Within DFT-r2SCAN, VPt2Al4 (space group R-3m) is found to have a field gradient Vzz (Pt) of 3.45 ×10²¹ V/m² and a field gradient's asymmetry (Pt) of 0.00.
Within DFT-r2SCAN, Y2Pt (space group Cmc21) is found to have a field gradient Vzz (Pt) of -15.1 ×10²¹ V/m² and a field gradient's asymmetry (Pt) of 0.33.
Within r²SCAN with spin–orbit coupling, Co4Ni2Ir3 (space group C2/m) is found to have a magnetic anisotropy constant of 2.14 MJ/m³, a magnetic anisotropy energy of 0.24 meV per magnetic atom, a magnetic anisotropy field of 4.8 T, a magnetic hardness parameter of 1.47 and a bound on the energy product of 249 kJ/m³.
Within HSE06 with spin–orbit coupling, mobile electrons in Ca2Sc2Si2O (space group I4/mmm) is found to have a Seebeck coefficient at 300 K (doping 1e+18 per cm³) of -19 μV/K, a Seebeck coefficient at 300 K (doping 1e+19 per cm³) of -22 μV/K, a Seebeck coefficient at 300 K (doping 1e+20 per cm³) of -39 μV/K and a Seebeck coefficient at 300 K (doping 1e+21 per cm³) of -19 μV/K.
YIrH6 (space group R-3m) was studied in DFT-r2SCAN, where its field gradient Vzz (Ir) equals 0.60 ×10²¹ V/m², its field gradient's asymmetry (Ir) equals 0.00, its quadrupole coupling size (Ir) equals 11.9 MHz and its highest NQR line (Ir) equals 5.93 MHz.
Within r²SCAN with spin–orbit coupling, ScHf2Co3 (space group P-3m1) is found to have an orbital moments (spins along c, Sc) of -0.024 μB and an orbital moments (spins along a, Sc) of -0.022 μB.
Within r²SCAN with spin–orbit coupling, MnFe4Ni15 (space group P4/mmm) is found to have a magnetic anisotropy constant of -0.023 MJ/m³ and a magnetic anisotropy energy of -0.0016 meV per magnetic atom.
KPtO2 (space group Cmcm) was studied in r²SCAN shifted to the HSE06 gap, where its direct absorption at 589 nm equals 38 per μm.
Within DFT-r2SCAN, Pd4PtBi2 (space group C2/m) is found to have a field gradient Vzz (Pt) of 6.47 ×10²¹ V/m² and a field gradient's asymmetry (Pt) of 0.92.
Within DFT-r2SCAN, SbP5 (space group P21/m) is found to have an energy above hull of 110 meV/atom.
N vacancy in Zn2VN3 (space group Cmc21) (site 8b at 0.15 0.18 0.39) was studied in DFT-HSE06, where its transition level above valence band (0/-1) equals 1.93 eV and its transition level below conduction band (0/-1) equals 0.42 eV.
Within r²SCAN shifted to the HSE06 gap, Na3PaPu2N6 (space group C2/m) is found to have a direct absorption at 589 nm of 34 per μm.
Within HSE06 with spin–orbit coupling, Ti2FeNiSb2 (space group R3m) is found to have a undoped Seebeck coefficient (900 K) of 248 μV/K.
Within r²SCAN with spin–orbit coupling, ScMnAu4 (space group P4/mmm) is found to have an orbital moments (spins along c, Mn) of 0.007 μB and an orbital moments (spins along a, Mn) of -0.001 μB.
Within r²SCAN with spin–orbit coupling, Ni5Rh4Cu (space group C2/m) is found to have an orbital moments (spins along [0.36 0 1], Cu) of 0.006 μB and an orbital moments (spins along b, Cu) of 0.005 μB.
Within r²SCAN with spin–orbit coupling, Ni2Pd3Cu3 (space group Immm) is found to have a magnetic anisotropy constant of 0.44 MJ/m³, a magnetic anisotropy energy of 0.14 meV per magnetic atom, a magnetic anisotropy field of 4.6 T, a magnetic hardness parameter of 3.09 and a bound on the energy product of 12 kJ/m³.